Simulation summary

* ZnIn2O4 (zinc indium oxide) (Imma), on the lattice of ZnGa2O4: DFT-HSE06 theoretical Eg^dir 2.852 eV
* La2SeF2Cl2 (R-3m), -1.2% uniaxial strain along [1-100]: HSE06+D3(BJ) theoretical Eg^dir 3.617 eV, E_strained − E_unstrained 1.073 meV/atom, uniaxial stress σ (positive in tension) -1.327 GPa
* InGaAlAs3 (indium gallium aluminum arsenide) (P3m1), +3% uniaxial strain along [0001]: PBEsol+D3(BJ) (remark: doubtful: the gap is so narrow that the bands may be crossed or inverted) theoretical Eg^dir 0.135 eV
* beta-PtO2 (Pnnm), -3% uniaxial strain along [001]: DFT (LDA) theoretical Eg^dir 0.714 eV
* KHI2 (I4/mcm), -1.5% biaxial strain in the (001) plane: DD-r²SCANH theoretical Eg^dir 6.008 eV
* Sn2GeSiO8 (C2/m): B3PW91 theoretical Eg^dir 3.685 eV
* Au3Rb2KCs3Br3 (Cm), on the lattice of Cs3KRb2Au3Cl3: CAM-B3LYP theoretical Eg^dir 5.884 eV
* LiGaSeS (I212121), -1.5% biaxial strain in the (001) plane: DFT-r2SCAN theoretical Eg^dir 3.185 eV
* Ba2GaTaO6 (barium gallium tantalum oxide) (Fm-3m): DFT-r2SCAN theoretical Eg^dir 4.419 eV
* BeCd3SeTe3 (Pmm2), on the lattice of Hg3BeSeTe3: mBJ theoretical Eg^dir 1.942 eV
* Tl2LiRbBrCl3 (Pm): DFT-PBEsol theoretical Eg^dir 3.310 eV
* ScTaO4 (scandium tantalum oxide) (C2/m): DFT-PBEsol theoretical Eg^dir 4.127 eV